Relaxed structures from a DFT study of these cases:
- an N vacancy with added H near the interface of Al2O3 on GaN(0001)
- an N vacancy near the interface of Al2O3 on GaN(0001)

They can include metastable forms and reference structures, such as a clean host or a free molecule. Learned potentials proposed many of the starting structures, and made any amorphous part.

A periodic cell (Al52Ga75H5N74O79, charge -1, net moment 1 μB), relaxed in HSE06:
285
Lattice="11.4785 0 0 -0.4415 11.47 0 -0.3313 -0.3754 23.6772" pbc="T T T"
N 7.897 5.502 0.038
N 0.815 10.086 0.047
N 8.772 2.466 0.121
N 2.543 4.019 0.095
N 4.788 6.263 0.139
N 6.993 8.562 0.144
N 6.568 0.189 0.23
N 0.359 1.692 0.205
N 10.995 4.797 0.151
N 1.718 7.072 0.248
N 3.937 9.392 0.158
N 10.084 7.837 0.303
N 9.18 10.895 0.283
Ga 5.181 1.491 0.681
Ga 2.178 2.206 0.721
Ga 7.382 3.747 0.683
Ga 2.568 10.634 0.744
Ga 10.506 3.019 0.792
Ga 4.335 4.479 0.752
Ga 9.608 6.011 0.823
Ga 6.586 6.756 0.765
Ga 3.526 7.588 0.776
Ga 5.697 9.841 0.818
Ga 10.991 11.339 0.813
Ga 8.328 0.739 0.86
Ga 1.263 5.276 0.858
Ga 0.388 8.35 0.879
Ga 8.716 9.087 0.891
N 5.202 1.45 2.665
N 2.129 2.213 2.683
N 10.529 2.988 2.736
N 7.417 3.737 2.678
N 4.328 4.493 2.706
N 6.581 6.79 2.717
N 3.552 7.596 2.669
N 5.691 9.877 2.746
N 2.557 10.631 2.701
N 8.313 0.705 2.782
N 1.275 5.317 2.8
N 9.646 6.021 2.767
N 0.414 8.312 2.813
N 8.755 9.097 2.808
N 10.974 11.378 2.75
Ga 3.445 0.939 3.349
Ga 5.656 3.224 3.338
Ga 4.807 6.28 3.336
Ga 6.53 0.197 3.371
Ga 0.371 1.702 3.374
Ga 8.749 2.497 3.38
Ga 2.566 3.994 3.384
Ga 10.988 4.77 3.414
Ga 7.875 5.506 3.373
Ga 10.101 7.81 3.409
Ga 6.981 8.575 3.398
Ga 3.907 9.373 3.35
Ga 0.816 10.104 3.422
Ga 9.198 10.889 3.408
Ga 1.858 7.105 3.577
N 6.516 0.181 5.318
N 3.425 0.912 5.305
N 0.337 1.698 5.331
N 8.728 2.464 5.334
N 5.644 3.217 5.297
N 2.549 3.921 5.335
N 7.864 5.515 5.322
N 4.798 6.266 5.282
N 10.012 7.828 5.35
N 6.953 8.591 5.338
N 3.877 9.368 5.293
N 10.927 4.719 5.358
N 0.756 10.144 5.362
N 9.171 10.888 5.356
Ga 3.278 7.5 5.714
Ga 5.179 1.442 5.945
Ga 4.306 4.503 5.915
Ga 6.527 6.794 5.939
Ga 5.614 9.86 5.946
Ga 11.37 -0.066 6.009
Ga 8.273 0.682 5.966
Ga 2.105 2.162 5.987
Ga 10.491 2.954 5.99
Ga 7.402 3.742 5.951
Ga 9.629 6.029 5.978
Ga 0.283 8.37 6.047
Ga 8.713 9.101 5.977
Ga 2.54 10.598 5.963
Ga 1.225 5.189 6.059
H 0.87 6.819 6.081
N 3.336 7.542 7.772
N 8.264 0.661 7.923
N 5.156 1.444 7.896
N 7.396 3.735 7.906
N 4.29 4.494 7.867
N 9.586 6.019 7.935
N 6.506 6.809 7.889
N 8.726 9.092 7.932
N 5.594 9.867 7.899
N 2.505 10.62 7.92
N -0.105 -0.088 7.968
N 2.08 2.174 7.952
N 10.488 2.938 7.956
N 0.286 8.353 8.023
N 1.185 5.19 8.06
Ga 4.704 6.306 8.425
Ga 6.481 0.186 8.546
Ga 8.709 2.442 8.544
Ga 5.616 3.23 8.498
Ga 1.619 7.037 8.537
Ga 6.941 8.61 8.505
Ga 3.812 9.315 8.477
Ga 3.409 0.91 8.583
Ga 0.327 1.67 8.641
Ga 2.563 3.945 8.569
Ga 10.865 4.73 8.607
Ga 7.812 5.528 8.551
Ga 10.022 7.791 8.606
Ga 0.765 10.1 8.638
Ga 9.167 10.875 8.584
N 5.613 3.25 10.429
N 4.745 6.32 10.373
N 6.961 8.665 10.441
N 3.82 9.354 10.444
N 6.46 0.239 10.497
N 3.383 0.915 10.545
N 8.716 2.447 10.485
N 2.59 3.959 10.531
N 7.783 5.532 10.521
N 9.193 10.883 10.537
N 0.325 1.634 10.645
N 10.837 4.737 10.585
N 1.667 7.021 10.551
N 10.032 7.748 10.562
N 0.783 10.025 10.603
Ga 7.37 3.716 11.047
Ga 1.2 5.206 10.988
Ga 6.474 6.871 11.045
Ga 5.592 9.911 11.034
Ga 4.361 4.559 11.059
Ga 3.456 7.574 11.066
Ga 8.741 9.107 11.095
Ga 8.249 0.664 11.169
Ga 5.129 1.518 11.162
Ga 2.109 2.202 11.215
Ga 10.449 2.921 11.153
Ga 0.315 8.23 11.239
Ga 2.526 10.601 11.203
Ga 9.501 6.016 11.28
Ga -0.533 11.268 11.306
H 8.274 0.625 12.71
O 1.085 5.025 12.833
O 6.562 7.39 12.818
O 4.797 1.929 12.943
O 7.304 3.378 12.877
O 4.752 4.774 12.915
O 3.866 7.499 12.872
O 9.052 8.964 12.929
O 5.3 9.988 12.859
O 1.828 2.451 13.059
O 10.381 2.998 13.094
O 9.007 6.137 13.147
O -0.267 10.705 13.105
O 2.546 10.84 13.098
O 0.211 7.852 13.165
Al 5.593 3.305 13.739
Al 8.116 7.671 13.651
Al 0.5 3.587 13.787
Al 5.275 8.379 13.79
Al 8.709 2.909 13.89
Al 4.016 6.07 13.908
Al 0.826 6.375 13.928
Al 4.157 10.893 13.934
Al 10.555 9.194 14.065
Al 1.117 11.137 14.301
Al 2.827 2.405 14.543
O 8.646 1.334 14.748
O -0.301 5.242 14.828
O 2.416 6.201 14.758
O 6.958 8.618 14.846
Al 9.328 5.748 14.921
O 5.524 0.464 15.012
O 4.115 3.589 15.007
O 5.072 6.863 15.049
O 4.245 9.419 14.971
O 9.645 7.631 15.111
O 0.409 0.789 15.165
O 3.036 0.757 15.236
O 6.647 2.979 15.226
O 8.965 4.027 15.185
O 0.71 9.634 15.241
O 9.44 10.246 15.216
Al 10.138 0.502 15.358
O 1.34 3.153 15.366
Al 7.015 1.171 15.582
O 7.516 5.943 15.666
Al 7.961 9.633 15.93
Al 6.491 7.323 16.115
Al 7.462 4.221 16.297
Al 4.495 0.841 16.501
Al 2.415 6.484 16.509
O 7.255 11.089 16.543
Al 0.616 1.962 16.632
Al -0.171 5.052 16.628
Al 4.356 3.958 16.735
Al 4.064 9.154 16.659
O 10.321 1.428 16.835
O 2.575 8.214 16.843
O 0.752 6.459 16.925
Al 0.978 9.116 16.894
O 9.724 5.829 16.956
Al 9.618 7.614 17.026
O 7.967 8.276 17.077
O 6.152 1.429 17.2
O 3.826 2.369 17.303
O 5.321 8.05 17.347
O 5.931 4.513 17.387
O 3.251 5.223 17.413
O 10.775 8.901 17.442
O -0.04 3.537 17.506
O 3.978 10.75 17.457
O 8.515 3.819 17.775
Al 9.585 2.466 18.021
Al 7.163 0.364 18.066
O 1.489 1.383 18.106
O 1.559 9.862 18.477
O 8.508 1.187 18.748
Al 9.077 5.359 18.696
Al 3.338 2.34 19
O 9.707 7.221 18.997
Al 5.08 7.687 19.069
Al 10.283 9.307 19.127
Al 1.537 -0.012 19.209
Al 5.913 4.644 19.22
O 5.916 10.799 19.241
O 2.144 3.681 19.332
O -0.624 11.021 19.328
Al 0.32 3.471 19.387
O 10.729 4.967 19.429
Al 2.939 5.325 19.374
O 4.663 6.018 19.426
O 3.753 8.822 19.421
O 8.691 10.124 19.354
Al 4.095 10.663 19.353
O 10.571 2.2 19.509
O 1.692 6.65 19.466
O 3.395 0.614 19.59
Al 9.867 0.506 19.681
O 4.83 3.277 19.687
O 7.562 5.208 19.711
Al 1.948 8.453 19.652
Al -0.184 6.666 19.809
O 6.51 8.106 19.933
Al 7.123 9.697 19.868
O 0.123 8.498 20.078
O 1.594 -0.273 21.142
O 0.559 3.639 21.311
O 3.069 5.131 21.295
O 3.987 10.64 21.305
O 9.33 0.632 21.413
O 6.764 2.114 21.352
O 3.414 2.294 21.545
O 5.837 4.781 21.516
O 2.054 8.667 21.463
Al 5.267 2.952 21.579
O 9 3.865 21.596
O 10.798 6.316 21.553
O 7.26 9.765 21.632
Al 3.173 0.466 21.687
Al 7.636 5.136 21.663
O 8.048 6.93 21.727
O 4.849 7.653 21.73
O 10.046 9.266 21.742
Al 0.494 9.601 21.782
Al 8.375 2.145 21.916
Al 2.252 3.655 21.889
Al 6.655 8.075 21.892
Al 10.64 4.526 21.952
Al 4.505 5.901 21.964
Al 3.683 9.021 21.992
Al 8.783 10.48 22.146
Al 9.657 7.528 22.158
H 6.274 -0.209 22.889
H 0.005 1.296 22.864
H 1.346 6.709 22.909
N 5.284 2.873 23.649
N 3.112 0.525 23.654

A periodic cell (Al52Ga75H5N74O79, charge +4), relaxed in HSE06:
285
Lattice="11.4785 0 0 -0.4415 11.47 0 -0.3313 -0.3754 23.6772" pbc="T T T"
N 2.532 3.998 0.044
N 0.788 10.104 0.035
N 8.73 2.46 0.109
N 10.933 4.785 0.082
N 7.853 5.497 0.051
N 6.534 0.177 0.225
N 0.331 1.696 0.182
N 4.753 6.26 0.163
N 6.954 8.555 0.158
N 3.902 9.376 0.167
N 1.677 7.069 0.313
N 10.023 7.837 0.294
N 9.147 10.895 0.277
Ga 5.155 1.485 0.642
Ga 7.346 3.736 0.646
Ga 2.157 2.192 0.657
Ga 10.462 3.012 0.727
Ga 4.309 4.462 0.712
Ga 1.204 5.191 0.696
Ga 6.561 6.749 0.747
Ga 3.529 7.592 0.739
Ga 2.541 10.636 0.704
Ga 8.293 0.736 0.824
Ga 9.569 6 0.761
Ga 0.295 8.401 0.766
Ga 5.668 9.84 0.791
Ga 10.951 11.354 0.768
Ga 8.667 9.1 0.86
N 5.18 1.442 2.657
N 2.108 2.206 2.659
N 10.499 2.978 2.705
N 7.394 3.728 2.671
N 4.302 4.492 2.712
N 1.221 5.243 2.72
N 9.616 6.018 2.742
N 6.529 6.785 2.735
N 2.532 10.624 2.698
N 10.947 11.38 2.732
N 8.285 0.693 2.765
N 3.456 7.571 2.755
N 0.337 8.344 2.77
N 8.716 9.096 2.804
N 5.641 9.858 2.75
Ga 1.671 7.044 2.891
Ga 6.508 0.193 3.33
Ga 3.432 0.943 3.304
Ga 0.349 1.706 3.319
Ga 8.721 2.483 3.332
Ga 5.644 3.209 3.299
Ga 2.557 3.964 3.313
Ga 10.925 4.745 3.337
Ga 7.844 5.488 3.321
Ga 4.776 6.256 3.31
Ga 10.03 7.8 3.344
Ga 3.868 9.387 3.32
Ga 6.946 8.572 3.365
Ga 0.792 10.137 3.362
Ga 9.171 10.892 3.369
N 6.52 0.191 5.294
N 3.426 0.927 5.283
N 0.351 1.718 5.301
N 8.732 2.464 5.306
N 5.644 3.221 5.282
N 2.555 3.985 5.306
N 10.941 4.756 5.318
N 7.878 5.498 5.295
N 4.771 6.27 5.314
N 10.036 7.802 5.32
N 6.934 8.578 5.333
N 3.85 9.379 5.301
N 0.779 10.128 5.328
N 9.181 10.88 5.336
Ga 5.189 1.443 5.927
Ga 7.408 3.724 5.938
Ga 4.333 4.468 5.922
Ga 6.606 6.77 5.926
Ga 5.664 9.917 5.947
Ga 11.355 -0.018 5.991
Ga 8.283 0.685 5.951
Ga 2.117 2.149 5.973
Ga 10.465 2.928 5.972
Ga 9.615 6.018 5.973
Ga 3.823 7.683 6.034
Ga 8.675 9.119 5.968
Ga 2.532 10.652 5.985
Ga 1.133 4.872 6.124
Ga 0.026 8.62 6.114
N 3.216 7.742 7.828
N -0.089 -0.081 7.94
N 8.289 0.661 7.901
N 5.17 1.403 7.874
N 2.09 2.228 7.928
N 10.522 2.957 7.927
N 7.425 3.729 7.893
N 4.336 4.445 7.861
N 9.653 6.022 7.912
N 6.617 6.79 7.873
N 0.268 8.36 7.946
N 8.735 9.092 7.913
N 5.609 9.857 7.888
N 2.492 10.674 7.918
N 1.227 5.261 7.963
H 3.746 7.114 8.417
Ga 5.68 3.124 8.513
Ga 6.962 8.62 8.549
Ga 6.522 0.183 8.563
Ga 3.41 0.961 8.604
Ga 8.746 2.431 8.555
Ga 2.6 3.966 8.608
Ga 10.886 4.724 8.637
Ga 7.945 5.482 8.585
Ga 1.518 7.077 8.598
Ga 9.991 7.794 8.641
Ga 3.839 9.5 8.586
Ga 9.184 10.882 8.597
Ga 0.343 1.677 8.656
Ga 5.192 5.896 8.654
Ga 0.773 10.14 8.669
N 5.638 3.251 10.418
N 4.803 6.294 10.419
N 6.488 0.24 10.492
N 3.395 0.927 10.539
N 8.749 2.449 10.475
N 2.603 3.979 10.529
N 7.822 5.527 10.524
N 1.688 7.032 10.526
N 6.982 8.664 10.459
N 3.847 9.378 10.479
N 9.219 10.882 10.529
N 0.345 1.635 10.63
N 10.878 4.742 10.571
N 10.06 7.751 10.558
N 0.796 10.019 10.595
Ga 1.222 5.218 11.045
Ga 7.401 3.704 11.073
Ga 4.374 4.51 11.144
Ga 6.545 6.878 11.135
Ga 3.486 7.591 11.085
Ga 8.768 9.119 11.138
Ga 5.633 9.926 11.096
Ga 8.28 0.669 11.189
Ga 5.153 1.507 11.179
Ga 2.119 2.202 11.242
Ga 10.474 2.92 11.188
Ga 2.529 10.619 11.247
Ga 9.54 6.021 11.331
Ga 0.327 8.244 11.299
Ga -0.519 11.274 11.341
H 8.305 0.608 12.723
O 4.789 1.956 12.918
O 7.319 3.356 12.873
O 4.804 4.785 12.931
O 1.1 5.053 12.852
O 6.614 7.411 12.862
O 3.919 7.499 12.854
O 9.091 8.968 12.942
O 5.312 10.015 12.885
O 1.834 2.474 13.05
O 10.392 3.019 13.092
O 9.042 6.137 13.15
O -0.241 10.72 13.114
O 2.547 10.826 13.097
O 0.238 7.846 13.16
Al 8.168 7.686 13.723
Al 5.608 3.288 13.774
Al 0.504 3.614 13.822
Al 5.314 8.415 13.839
Al 8.712 2.91 13.922
Al 4.064 6.086 13.922
Al 0.855 6.395 13.982
Al 4.143 10.922 13.975
Al 10.576 9.219 14.119
Al 1.133 11.121 14.358
Al 2.834 2.389 14.542
O 8.669 1.326 14.748
O 2.47 6.199 14.745
O -0.269 5.228 14.839
Al 9.353 5.742 14.947
O 6.975 8.649 14.868
O 5.549 0.498 15.006
O 4.13 3.573 14.993
O 4.258 9.441 14.982
O 5.1 6.893 15.059
O 9.632 7.634 15.11
O 3.075 0.717 15.19
O 0.445 0.767 15.243
O 6.685 2.982 15.219
O 8.973 4.038 15.195
O 0.696 9.578 15.233
O 9.452 10.27 15.24
Al 10.163 0.528 15.404
O 1.368 3.139 15.357
Al 7.043 1.174 15.599
O 7.542 5.971 15.676
Al 7.971 9.663 15.96
Al 6.512 7.347 16.147
Al 7.456 4.244 16.293
Al 4.523 0.853 16.506
Al 2.473 6.525 16.487
Al -0.104 5.147 16.646
O 7.261 11.114 16.568
Al 0.634 2.032 16.67
Al 4.324 3.959 16.726
Al 4.093 9.186 16.675
O 10.329 1.564 16.823
O 0.757 6.659 16.757
O 2.64 8.228 16.857
Al 0.957 8.968 16.877
O 9.766 5.835 16.974
Al 9.591 7.612 17.053
O 7.958 8.296 17.1
O 6.154 1.459 17.205
O 3.798 2.363 17.272
O 5.9 4.534 17.349
O 3.192 5.21 17.413
O 5.333 8.069 17.365
O 10.737 8.899 17.444
O 0.12 3.666 17.537
O 3.994 10.773 17.474
O 8.49 3.849 17.782
Al 9.487 2.459 18.049
Al 7.123 0.368 18.084
O 1.513 1.444 18.164
O 1.528 9.824 18.457
Al 9.053 5.363 18.721
O 8.478 1.172 18.768
Al 3.266 2.31 18.956
O 9.677 7.188 19.017
Al 5.062 7.686 19.073
Al 10.288 9.356 19.105
Al 1.54 -0.031 19.185
Al 5.873 4.639 19.171
O 5.907 10.79 19.26
O -0.629 11.06 19.29
Al 0.311 3.468 19.382
O 2.148 3.68 19.43
Al 2.908 5.337 19.373
O 4.63 6.017 19.427
O 1.627 6.647 19.422
O 8.698 10.13 19.412
Al 4.095 10.657 19.366
O 10.534 2.225 19.481
O 10.671 4.943 19.548
O 3.736 8.818 19.465
O 3.384 0.595 19.603
Al 1.922 8.45 19.643
Al 9.862 0.521 19.69
O 4.802 3.272 19.657
O 7.506 5.208 19.708
Al -0.225 6.68 19.843
Al 7.115 9.688 19.873
O 6.486 8.101 19.954
O 0.086 8.519 20.091
O 1.577 -0.292 21.131
O 0.519 3.59 21.322
O 3.017 5.173 21.312
O 3.977 10.631 21.331
O 9.326 0.646 21.424
O 6.712 2.066 21.36
Al 5.229 2.934 21.512
O 5.79 4.758 21.549
O 2.017 8.63 21.477
Al 3.16 0.456 21.645
O 3.418 2.279 21.555
O 8.926 3.856 21.583
Al 7.578 5.127 21.622
O 10.79 6.344 21.591
O 7.233 9.756 21.65
O 8.005 6.912 21.74
Al 0.462 9.592 21.738
Al 2.235 3.637 21.786
Al 10.582 4.523 21.825
O 4.825 7.639 21.762
O 10.026 9.267 21.776
Al 8.329 2.133 21.888
Al 6.622 8.069 21.876
Al 4.476 5.893 21.954
Al 3.655 9.004 21.96
Al 9.606 7.535 22.13
Al 8.758 10.483 22.121
H -0.025 1.301 22.839
H 6.238 -0.227 22.881
H 1.339 6.734 22.967
N 3.088 0.513 23.646
N 5.256 2.863 23.665

A periodic cell (Al52Ga75H5N74O79, charge +4), relaxed in HSE06:
285
Lattice="11.4785 0 0 -0.4415 11.47 0 -0.3313 -0.3754 23.6772" pbc="T T T"
N 2.543 3.981 0.016
N 10.922 4.771 0.043
N 7.858 5.488 0.041
N 0.802 10.112 0.035
N 8.728 2.452 0.1
N 4.768 6.248 0.137
N 3.917 9.386 0.139
N 6.539 0.178 0.214
N 0.335 1.692 0.172
N 6.96 8.55 0.152
N 10.031 7.83 0.304
N 9.148 10.893 0.266
N 1.692 7.054 0.392
Ga 5.161 1.485 0.641
Ga 2.166 2.179 0.65
Ga 7.345 3.728 0.645
Ga 0.304 8.392 0.561
Ga 10.454 3.001 0.717
Ga 4.313 4.456 0.703
Ga 1.183 5.105 0.678
Ga 6.573 6.74 0.742
Ga 3.613 7.612 0.729
Ga 2.569 10.638 0.698
Ga 8.292 0.735 0.823
Ga 9.57 5.972 0.753
Ga 5.681 9.847 0.785
Ga 10.941 11.362 0.761
Ga 8.662 9.108 0.858
N 5.184 1.44 2.649
N 2.11 2.187 2.649
N 10.493 2.975 2.693
N 7.389 3.721 2.664
N 4.298 4.489 2.694
N 1.212 5.184 2.681
N 9.609 5.998 2.729
N 6.539 6.782 2.72
Ga 1.761 6.947 2.692
N 3.5 7.572 2.714
N 5.64 9.861 2.739
N 2.546 10.619 2.685
N 10.938 11.383 2.718
N 8.286 0.688 2.76
N 8.71 9.098 2.794
N 0.383 8.276 2.977
Ga 6.507 0.193 3.34
Ga 3.446 0.944 3.314
Ga 0.345 1.718 3.323
Ga 8.715 2.479 3.34
Ga 5.639 3.208 3.308
Ga 2.566 3.939 3.322
Ga 7.83 5.474 3.334
Ga 4.793 6.244 3.323
Ga 3.877 9.378 3.339
Ga 10.92 4.734 3.353
Ga 9.937 7.764 3.364
Ga 6.931 8.57 3.373
Ga 0.816 10.231 3.37
Ga 9.164 10.893 3.384
H 0.539 8.17 3.985
N 6.515 0.194 5.295
N 3.425 0.914 5.283
N 0.346 1.715 5.295
N 8.725 2.468 5.303
N 5.631 3.228 5.277
N 2.545 3.976 5.295
N 10.935 4.759 5.317
N 7.867 5.507 5.294
N 4.762 6.273 5.287
N 10.044 7.803 5.328
N 6.936 8.582 5.325
N 3.851 9.365 5.297
N 0.778 10.117 5.327
N 9.18 10.881 5.336
Ga 5.186 1.453 5.948
Ga 4.323 4.482 5.946
Ga 11.352 -0.016 6.005
Ga 8.276 0.69 5.964
Ga 2.117 2.141 5.981
Ga 10.457 2.928 5.982
Ga 7.395 3.73 5.951
Ga 9.6 6.013 6.001
Ga 6.585 6.776 5.955
Ga 8.668 9.122 5.983
Ga 5.662 9.917 5.962
Ga 2.544 10.635 6.005
Ga 1.131 4.869 6.134
Ga 3.805 7.669 6.071
Ga 0.013 8.632 6.189
N -0.077 -0.097 7.943
N 8.291 0.665 7.905
N 5.169 1.446 7.883
N 2.091 2.202 7.926
N 10.517 2.955 7.927
N 7.412 3.738 7.89
N 4.309 4.507 7.869
N 9.601 6.019 7.926
N 6.533 6.811 7.883
N 3.42 7.57 7.892
N 8.761 9.087 7.916
N 5.621 9.876 7.892
N 2.522 10.627 7.928
N 1.21 5.25 7.965
N 0.328 8.323 7.982
Ga 5.641 3.222 8.517
Ga 4.785 6.268 8.532
Ga 6.967 8.616 8.539
Ga 6.51 0.207 8.568
Ga 3.427 0.938 8.606
Ga 8.728 2.447 8.556
Ga 2.599 3.954 8.595
Ga 10.861 4.737 8.637
Ga 7.828 5.515 8.584
Ga 1.671 7.051 8.591
Ga 3.862 9.395 8.584
Ga 9.185 10.883 8.605
Ga 0.342 1.674 8.659
Ga 10.014 7.771 8.655
Ga 0.796 10.125 8.686
N 5.631 3.254 10.425
N 4.782 6.319 10.423
N 6.486 0.25 10.496
N 3.394 0.925 10.539
N 8.743 2.456 10.475
N 2.601 3.978 10.518
N 7.81 5.534 10.526
N 1.696 7.03 10.537
N 6.986 8.669 10.451
N 3.848 9.377 10.489
N 9.22 10.886 10.533
N 0.342 1.637 10.629
N 10.872 4.744 10.57
N 10.06 7.753 10.565
N 0.799 10.021 10.607
Ga 1.222 5.218 11.032
Ga 7.391 3.715 11.068
Ga 4.386 4.549 11.1
Ga 6.515 6.873 11.103
Ga 3.492 7.589 11.106
Ga 8.765 9.119 11.132
Ga 5.634 9.929 11.084
Ga 8.276 0.676 11.187
Ga 5.148 1.521 11.177
Ga 2.121 2.208 11.229
Ga 10.469 2.924 11.179
Ga 2.539 10.617 11.247
Ga 9.525 6.019 11.315
Ga 0.335 8.235 11.286
Ga -0.517 11.277 11.342
H 8.315 0.62 12.722
O 1.092 5.048 12.845
O 6.602 7.411 12.846
O 4.784 1.944 12.932
O 7.318 3.357 12.873
O 4.795 4.782 12.92
O 3.906 7.516 12.886
O 9.089 8.972 12.942
O 5.327 10.018 12.88
O 1.831 2.468 13.044
O 10.392 3.019 13.091
O 9.035 6.14 13.144
O -0.24 10.728 13.122
O 2.554 10.832 13.105
O 0.236 7.85 13.158
Al 8.156 7.687 13.698
Al 5.605 3.296 13.758
Al 0.509 3.608 13.806
Al 5.311 8.411 13.824
Al 8.715 2.912 13.914
Al 4.068 6.08 13.915
Al 0.859 6.395 13.964
Al 4.16 10.922 13.957
Al 10.58 9.222 14.104
Al 1.139 11.121 14.361
Al 2.842 2.391 14.524
O 2.468 6.187 14.74
O 8.668 1.333 14.755
O -0.271 5.246 14.841
Al 9.354 5.742 14.922
O 6.976 8.64 14.864
O 5.547 0.496 15.008
O 4.127 3.58 14.991
O 4.269 9.444 14.976
O 5.097 6.879 15.072
O 9.631 7.628 15.111
O 3.069 0.731 15.206
O 6.676 2.989 15.219
O 8.973 4.042 15.193
O 0.701 9.572 15.233
O 9.456 10.272 15.242
O 0.449 0.765 15.254
O 1.368 3.146 15.348
Al 10.167 0.533 15.401
Al 7.038 1.184 15.592
O 7.555 5.974 15.694
Al 7.969 9.665 15.945
Al 6.511 7.345 16.141
Al 7.458 4.246 16.288
Al 4.515 0.856 16.495
Al 2.49 6.526 16.472
Al -0.093 5.169 16.638
O 7.255 11.112 16.56
Al 0.639 2.045 16.658
Al 4.325 3.96 16.718
Al 4.104 9.19 16.663
O 10.333 1.587 16.815
O 0.771 6.686 16.755
O 2.661 8.224 16.863
Al 0.959 8.93 16.863
O 9.782 5.843 17.01
Al 9.584 7.616 17.02
O 7.962 8.31 17.104
O 6.15 1.462 17.204
O 3.799 2.369 17.275
O 5.898 4.537 17.35
O 3.191 5.212 17.42
O 5.341 8.074 17.368
O 10.739 8.882 17.441
O 0.142 3.697 17.545
O 3.997 10.772 17.472
O 8.488 3.853 17.787
Al 9.472 2.454 18.044
Al 7.117 0.362 18.071
O 1.503 1.463 18.173
O 1.532 9.817 18.448
Al 9.057 5.368 18.726
O 8.477 1.156 18.76
Al 3.276 2.312 18.955
O 9.68 7.193 19.059
Al 5.066 7.683 19.068
Al 10.284 9.342 19.09
Al 1.54 -0.032 19.161
Al 5.877 4.635 19.164
O 5.91 10.783 19.254
O -0.626 11.051 19.279
Al 0.32 3.449 19.371
Al 2.906 5.341 19.36
O 4.631 6.016 19.44
O 1.62 6.648 19.424
O 8.706 10.123 19.435
Al 4.098 10.658 19.352
O 10.526 2.223 19.471
O 2.159 3.679 19.451
O 3.742 8.813 19.484
O 3.381 0.591 19.592
O 10.661 4.93 19.61
Al 1.926 8.45 19.63
Al 9.865 0.515 19.68
O 4.811 3.266 19.657
O 7.505 5.213 19.709
Al -0.22 6.685 19.855
Al 7.115 9.682 19.864
O 6.489 8.093 19.954
O 0.091 8.532 20.093
O 1.576 -0.285 21.124
O 0.52 3.558 21.318
O 3.006 5.183 21.312
O 3.983 10.637 21.319
O 9.335 0.643 21.418
O 6.712 2.043 21.355
O 3.429 2.272 21.544
Al 5.237 2.921 21.505
O 5.793 4.744 21.543
O 2.015 8.629 21.476
Al 3.166 0.455 21.629
O 8.916 3.846 21.572
Al 7.575 5.114 21.616
O 10.816 6.36 21.617
O 7.232 9.751 21.645
O 8.002 6.903 21.746
Al 0.465 9.602 21.694
Al 2.242 3.627 21.75
Al 10.579 4.515 21.761
O 4.829 7.636 21.759
O 10.033 9.259 21.793
Al 8.328 2.124 21.879
Al 4.482 5.886 21.925
Al 6.62 8.066 21.87
Al 3.663 9.005 21.926
Al 9.594 7.53 22.109
Al 8.756 10.481 22.106
H -0.022 1.303 22.828
H 6.242 -0.221 22.871
H 1.404 6.667 23.042
N 3.095 0.508 23.634
N 5.26 2.858 23.654
